When Ge₆SSeTe₄ (P3m1, no. 156) is calculated with rMS-RPBEl (remark: doubtful: it includes the strain energy of another functional's geometry), the formation energy is -0.1 eV/atom.
Experimentally, CuGaSe2 (I-42d) has a formation enthalpy of -316.6 kJ/mol. We ran DFT-HSE06 on CuGaSe₂ (R3̄m, no. 166) and found that its formation energy is -0.4 eV/atom.
When Cu₂GaBS₄ (I4̄2m, no. 121) is calculated with DFT (LDA), the formation energy is -0.6 eV/atom.
When ReSSe (P3m1, no. 156) is calculated with DFT-r2SCAN (remark: doubtful: it includes the strain energy of another functional's geometry), the formation energy is -0.2 eV/atom.
We ran vdW-DF2 on WMoPt2Al4 (Pmmm) and found that its formation energy is -0.4 eV/atom.
We ran DFT-PBEsol on HfSiC2 (P63mc) and found that its formation energy is -0.1 eV/atom.
We ran PET-MAD-S 1.6 (machine-learned potential) on ordered PbGe₀.₅Si₄.₅ (P3m1, no. 156) and found that its formation energy is 0.2 eV/atom.
We ran DFT (LDA) on Mg₃GeC₂N₆ (C2/m, no. 12) (remark: doubtful: it includes the strain energy of another functional's geometry) and found that its formation energy is -0.6 eV/atom.